Within DFT (r2SCAN), interstitial C atom at the (131) twin interface of TiSi₂ (C54) (one solute atom per 0.73 nm², with a the shortest axis and c the longest) (remark: not checked against measurements) is found to have a Rice-Wang change in the work of separation per solute atom (negative if embrittling) (solute at its most stable site on either fracture surface) of -0.12 eV, a change in the work of separation per area (solute at its most stable site on either fracture surface) of -0.03 J/m² and a free-surface segregation energy from an interstitial site in bulk TiSi2 (negative if bound) (solute at its most stable site on either fracture surface) of -1.40 eV.
N at the [1̄11] Σ13 (431) symmetric tilt grain boundary in bcc Mo (one solute atom per 1.01 nm²) was studied in DFT-PBEsol (remark: only its sign in r2SCAN was checked against measurements), where its Rice-Wang change in the work of separation per solute atom (negative if embrittling) (solute left where the cleavage finds it) equals -0.42 eV.
Within DFT-PBEsol, F at the coherent interface of W(001) with TiN(001) (one solute atom per 0.80 nm², matched at 1:1 surface cells, rotated by 0°, TiN strained by 5.9% and 5.9%) (remark: the same calculation in r2SCAN missed its lab check; an idealized interface, with no sites tried inside the TiN; a lower, rearranged form isn't counted) is found to have a Rice-Wang change in the work of separation per solute atom (negative if embrittling) (solute on the W fracture surface) of -4.66 eV.
interstitial O at the coincidence interface of tetragonal WSi2(110) with Ta-terminated WC-type TaN(0001) (one solute atom per 0.71 nm², matched at 4:9 surface cells, rotated by 0.2°, TaN strained by 3.1% and 2.3%) was studied in RPBE (remark: the same calculation in r2SCAN missed its lab check; an idealized interface, with no sites tried inside the TaN; the conductor would break within itself first), where its Rice-Wang change in the work of separation per solute atom (negative if embrittling) (solute on the TaN fracture surface) equals -2.83 eV.
Within DFT (r2SCAN), interstitial H at the Σ3 (112)[1-10] symmetric tilt grain boundary in L12 Al3Sc (one solute atom per 1.64 nm²) (remark: not checked against measurements; the host has moments that may be an artifact; the cut leaves faces that lie above the crystal's plain ones) is found to have a Rice-Wang change in the work of separation per solute atom (negative if embrittling) (solute at its most stable site on either fracture surface) of -0.76 eV, a change in the work of separation per area (solute at its most stable site on either fracture surface) of -0.07 J/m² and a free-surface segregation energy from an interstitial site in bulk Al3Sc (negative if bound) (solute at its most stable site on either fracture surface) of -1.50 eV.
B at the symmetric [11̄00] tilt grain boundary with (112̄4) boundary plane in hcp Ru (one solute atom per 0.65 nm²) was studied in DFT (r2SCAN) (remark: only its sign was checked against measurements; the host has moments that may be an artifact), where its Rice-Wang change in the work of separation per solute atom (negative if embrittling) (solute at its most stable site on either fracture surface) equals 0.36 eV and its change in the work of separation per area (solute at its most stable site on either fracture surface) equals 0.09 J/m².
Within RPBE, silicon on Al sites in the Al₃Sc(111) / Ti-terminated TiN(111) coincidence interface (one solute atom per 0.87 nm², matched at 1:4 surface cells, rotated by 0°, TiN strained by -3.4% and -3.4%) (remark: the same calculation in r2SCAN missed its lab check; an idealized interface, with no sites tried inside the TiN; the conductor would break within itself first) is found to have a Rice-Wang change in the work of separation per solute atom (negative if embrittling) (solute on the TiN fracture surface) of 0.67 eV.
Within RPBE, F interstitial at the (111) twin boundary in MnP-type NiSi (one solute atom per 1.14 nm²) (remark: not checked against measurements; the cut leaves faces that lie above the crystal's plain ones) is found to have a Rice-Wang change in the work of separation per solute atom (negative if embrittling) (solute at its most stable site on either fracture surface) of -3.65 eV.
Within DFT-PBEsol, S substituting for Co at the coincidence interface of B20 CoSi(001) with Ta-terminated WC-type TaN(0001) (one solute atom per 1.54 nm², matched at 8:21 surface cells, rotated by 0°, TaN strained by -0.5% and -1.5%) (remark: the same calculation in r2SCAN missed its lab check; an idealized interface, with no sites tried inside the TaN; the interface was relaxed in a higher electronic state; a lower, rearranged form on a fracture surface isn't counted; the conductor would break within itself first) is found to have a Rice-Wang change in the work of separation per solute atom (negative if embrittling) (solute on the TaN fracture surface) of -4.39 eV.
Zn at the Σ9 (221)[1-10] symmetric tilt grain boundary in fcc Cu (one solute atom per 0.77 nm²) was studied in DFT (r2SCAN) (remark: only its sign was checked against measurements), where its Rice-Wang change in the work of separation per solute atom (negative if embrittling) (solute left where the cleavage finds it) equals -0.19 eV and its change in the work of separation per area (solute left where the cleavage finds it) equals -0.04 J/m².
Within DFT (r2SCAN), S substituting for Mo at the coincidence interface of tetragonal MoSi2(110) with bcc Ta(110) (one solute atom per 1.06 nm², matched at 3:7 surface cells, rotated by 24.7°, Ta strained by 1.4% and -3.1%) (remark: this method missed its lab check; an idealized interface, with no sites tried inside the Ta; the conductor would break within itself first) is found to have a Rice-Wang change in the work of separation per solute atom (negative if embrittling) (solute on the MoSi2 fracture surface) of -3.54 eV and a change in the work of separation per area (solute on the MoSi2 fracture surface) of -0.53 J/m².
Within DFT (r2SCAN), interstitial H at the RhAl(110)/O-terminated α-quartz SiO₂(0001) interface (one solute atom per 1.25 nm², matched at 10:6 surface cells, rotated by 0°, SiO2 strained by 0.9% and -1.1%) (remark: this method missed its lab check; an idealized interface, with no sites tried inside the SiO2; the partner has distorted; the conductor would break within itself first; the fracture surfaces are metastable; the bare oxygen-rich face may have a lower form) is found to have a Rice-Wang change in the work of separation per solute atom (negative if embrittling) (solute on the RhAl fracture surface) of -0.11 eV and a change in the work of separation per area (solute on the RhAl fracture surface) of -0.01 J/m².
nitrogen at the coincidence-lattice interface between the (111) face of Cu and the (0001) face of Ru (one solute atom per 0.72 nm², matched at 13:12 surface cells, rotated by 16.1°, Ru strained by -2.7% and -2.7%) was studied in RPBE (remark: the same calculation in r2SCAN missed its lab check; an idealized interface, with no sites tried inside the Ru; the conductor would break within itself first), where its Rice-Wang change in the work of separation per solute atom (negative if embrittling) (solute on the Ru fracture surface) equals -1.29 eV.
Within DFT-PBEsol, Cl substituting for Si at the coincidence interface of tetragonal WSi2(110) with N-terminated TiN(111) (one solute atom per 0.71 nm², matched at 4:9 surface cells, rotated by 0.2°, TiN strained by 1.2% and 0.4%) (remark: the same calculation in r2SCAN missed its lab check; an idealized interface, with no sites tried inside the TiN) is found to have a Rice-Wang change in the work of separation per solute atom (negative if embrittling) (solute on the TiN fracture surface) of -0.23 eV.
H in bcc W at the Σ = 3 symmetric tilt boundary, GB plane (112), rotation axis [11̄0] (one solute atom per 0.74 nm²) was studied in DFT-PBEsol (remark: only its sign in r2SCAN was checked against measurements), where its Rice-Wang change in the work of separation per solute atom (negative if embrittling) (solute at its most stable site on either fracture surface) equals -1.19 eV.
P substituting for Ir at the Σ3 (112)[1-10] symmetric tilt grain boundary in CsCl-type IrAl (one solute atom per 0.88 nm²) was studied in DFT-PBEsol (remark: not checked against measurements), where its Rice-Wang change in the work of separation per solute atom (negative if embrittling) (solute at its most stable site on either fracture surface) equals -3.72 eV.
Within RPBE, fluorine at the coincidence-lattice interface between the (110) face of Mo and the (0001) face of Ti (one solute atom per 1.05 nm², matched at 15:14 surface cells, rotated by 0.4°, Ti strained by 1.4% and -0.6%) (remark: the same calculation in r2SCAN missed its lab check; an idealized interface, with no sites tried inside the Ti; the partner has distorted; a lower, rearranged form isn't counted; the host has moments that may be an artifact) is found to have a Rice-Wang change in the work of separation per solute atom (negative if embrittling) (solute on the Mo fracture surface) of -0.63 eV.
Within RPBE, S at the Σ5 (001) twist grain boundary in fcc Ir (one solute atom per 0.74 nm²) (remark: only its sign in r2SCAN was checked against measurements) is found to have a Rice-Wang change in the work of separation per solute atom (negative if embrittling) (solute at its most stable site on either fracture surface) of -3.55 eV.
Within DFT (r2SCAN), O at the symmetric [12̄10] tilt grain boundary with (101̄1) boundary plane in hcp Ti (one solute atom per 0.78 nm²) (remark: only its sign was checked against measurements; the host has moments that may be an artifact) is found to have a Rice-Wang change in the work of separation per solute atom (negative if embrittling) (solute left where the cleavage finds it) of -0.10 eV and a change in the work of separation per area (solute left where the cleavage finds it) of -0.02 J/m².
Within DFT-PBEsol, Cl substituting for Si at the coincidence interface of Si-terminated NiSi2(111) with Ti-terminated TiN(111) (one solute atom per 0.88 nm², matched at 7:12 surface cells, rotated by 10.9°, TiN strained by -2.8% and -2.8%) (remark: the same calculation in r2SCAN missed its lab check; an idealized interface, with no sites tried inside the TiN; the conductor would break within itself first) is found to have a Rice-Wang change in the work of separation per solute atom (negative if embrittling) (solute on the TiN fracture surface) of -3.77 eV.
Within DFT (r2SCAN), Cl substituting for Ru at the Σ3 (111)[11̄0] symmetric tilt grain boundary in RuAl with the CsCl structure (one solute atom per 0.62 nm²) (remark: not checked against measurements; the fracture surfaces are metastable) is found to have a Rice-Wang change in the work of separation per solute atom (negative if embrittling) (solute at its most stable site on either fracture surface) of -5.41 eV, a change in the work of separation per area (solute at its most stable site on either fracture surface) of -1.41 J/m² and a free-surface segregation energy from a substitutional site in bulk RuAl (negative if bound) (solute at its most stable site on either fracture surface) of -6.30 eV.
Within RPBE, P on a Co site at the Σ5 (310)[001] symmetric tilt grain boundary of CaF2-type CoSi₂ (one solute atom per 0.89 nm²) (remark: not checked against measurements; the host has moments that may be an artifact; the fracture surfaces are metastable) is found to have a Rice-Wang change in the work of separation per solute atom (negative if embrittling) (solute at its most stable site on either fracture surface) of -2.16 eV.
Mo at the fcc Rh Σ5 (210)[001] symmetric tilt GB (one solute atom per 0.81 nm²) was studied in RPBE (remark: only its sign in r2SCAN was checked against measurements), where its Rice-Wang change in the work of separation per solute atom (negative if embrittling) (solute left where the cleavage finds it) equals 0.32 eV.
Au at the coincidence interface of Cu(111) with N-terminated TiN(111) (one solute atom per 0.66 nm², matched at 4:3 surface cells, rotated by 30°, TiN strained by -2.4% and -2.4%) was studied in DFT (r2SCAN) (remark: this method missed its lab check; an idealized interface, with no sites tried inside the TiN), where its Rice-Wang change in the work of separation per solute atom (negative if embrittling) (solute on the Cu fracture surface) equals -0.64 eV and its change in the work of separation per area (solute on the Cu fracture surface) equals -0.15 J/m².
Sn segregant at the coincidence interface between Cu(111) and β-Si₃N₄(0001) (one solute atom per 0.50 nm², matched at 9:1 surface cells, rotated by 0°, Si3N4 strained by -0.3% and -0.3%) was studied in DFT (r2SCAN) (remark: this method missed its lab check; an idealized interface, with no sites tried inside the Si3N4; the conductor would break within itself first; the fracture surfaces are metastable), where its Rice-Wang change in the work of separation per solute atom (negative if embrittling) (solute on the Cu fracture surface) equals -1.23 eV and its change in the work of separation per area (solute on the Cu fracture surface) equals -0.40 J/m².
Within r2SCAN+rVV10, O at the coincidence interface of Rh(111) with two sheets of graphene (one solute atom per 0.81 nm², matched at 13:16 surface cells, rotated by 13.9°, graphene strained by -1.6% and -1.6%) (remark: the same calculation in r2SCAN missed its lab check; an idealized interface, with no sites tried inside the graphene; the host has moments that may be an artifact) is found to have a Rice-Wang change in the work of separation per solute atom (negative if embrittling) (solute on the Rh fracture surface) of -0.31 eV and a change in the work of separation per area (solute on the Rh fracture surface) of -0.06 J/m².
Si substituting for Al at the Σ3 (112)[11̄0] symmetric tilt grain boundary in NiAl with the CsCl structure (one solute atom per 0.80 nm²) was studied in RPBE (remark: not checked against measurements), where its Rice-Wang change in the work of separation per solute atom (negative if embrittling) (solute at its most stable site on either fracture surface) equals -0.35 eV.
P substitution for Si at the (114)[11̄0] symmetric tilt GB in C11b-type WSi₂ (one solute atom per 0.82 nm²) was studied in DFT (r2SCAN) (remark: not checked against measurements), where its Rice-Wang change in the work of separation per solute atom (negative if embrittling) (solute left where the cleavage finds it) equals -0.66 eV, its change in the work of separation per area (solute left where the cleavage finds it) equals -0.13 J/m² and its free-surface segregation energy from a substitutional site in bulk WSi2 (negative if bound) (solute left where the cleavage finds it) equals -1.31 eV.
Within DFT (r2SCAN), interstitial F at the coincidence interface of C54 TiSi2(001) with Ru(0001) (one solute atom per 0.79 nm², matched at 1:3 surface cells, rotated by 29.9°, Ru strained by 2% and 1.4%, with a the shortest axis and c the longest) (remark: this method missed its lab check; an idealized interface, with no sites tried inside the Ru; the conductor would break within itself first) is found to have a Rice-Wang change in the work of separation per solute atom (negative if embrittling) (solute on the Ru fracture surface) of -2.60 eV and a change in the work of separation per area (solute on the Ru fracture surface) of -0.53 J/m².
Within DFT-PBEsol, Cl substituting for Si at the coincidence interface of tetragonal MoSi2(110) with β-Si3N4(0001) (one solute atom per 0.53 nm², matched at 3:1 surface cells, rotated by 29.9°, Si3N4 strained by 3.1% and 2.8%) (remark: the same calculation in r2SCAN missed its lab check; an idealized interface, with no sites tried inside the Si3N4; the fracture surfaces are metastable) is found to have a Rice-Wang change in the work of separation per solute atom (negative if embrittling) (solute on the MoSi2 fracture surface) of -1.21 eV.
S-for-Si substitution at the CSL interface of tetragonal MoSi₂(110) and WC-type TaN(0001) (N-terminated) (one solute atom per 0.71 nm², matched at 4:9 surface cells, rotated by 0.1°, TaN strained by 2.8% and 2.5%) was studied in RPBE (remark: the same calculation in r2SCAN missed its lab check; an idealized interface, with no sites tried inside the TaN; the fracture surfaces are metastable), where its Rice-Wang change in the work of separation per solute atom (negative if embrittling) (solute on the MoSi2 fracture surface) equals -2.87 eV.
Within DFT (r2SCAN), O segregant at the Ti-terminated Rh(111)/TiN(111) coincidence interface (one solute atom per 1.00 nm², matched at 16:13 surface cells, rotated by 13.9°, TiN strained by -0.4% and -0.4%) (remark: this method missed its lab check; an idealized interface, with no sites tried inside the TiN; the conductor would break within itself first) is found to have a Rice-Wang change in the work of separation per solute atom (negative if embrittling) (solute on the TiN fracture surface) of -3.84 eV and a change in the work of separation per area (solute on the TiN fracture surface) of -0.61 J/m².